Calculated properties

Crystal, System, Theory, Remark, "Transition-state energy relative to that on the clean surface, both referenced to the gas phase [eV]"
reaction AlH3(N(CH3)3)* → AlH3* + N(CH3)3* on Al/Sc-terminated Al3Sc(111) precovered with 2.5 Me-amd per nm², "2.03 nm² cell, Me-amd: N,N'-dimethylacetamidinate", RPBE//rev-vdW-DF2, "the layer rearranges into a higher form than its reference, and a lower one may exist; only an estimate, as no saddle converged; the clean surface's cell may differ in width", 0.54
AlH(CH₃)₂* → Al(CH₃)₂* + H* on the Al-terminated Al₃Ta(110) surface with 8.6 CH₃/nm² preadsorbed, 1.4 nm² cell, optB88-vdW//rev-vdW-DF2, "the same calculation in rev-vdW-DF2 missed its lab check on clean surfaces' barriers; the layer has a lower arrangement that the search missed; the layer rearranges into a higher form than its reference, and a lower one may exist; it binds differently on the clean surface", 2.24
reaction Ru(CO)4* → Ru(CO)3* + CO* on Ru/Si-terminated CsCl-type RuSi(110) precovered with 3.1 N(CH3)2 per nm², 0.97 nm² cell, rev-vdW-DF2, this method missed its lab check on clean surfaces' barriers; the surface itself rearranges; the clean surface's value is doubtful, 0.50
"Ti(CH₃)Cl₃(ads) → Ti(CH₃)Cl₂(ads) + Cl(ads) on Al₃Ti(110) (Al termination, Ti precoverage 17.9 nm⁻²)", 1.4 nm² cell, r2SCAN+rVV10//rev-vdW-DF2, the same calculation in rev-vdW-DF2 missed its lab check on clean surfaces' barriers; the surface itself rearranges; the program warned about an electronic state; the clean surface was searched harder than the layer, -4.95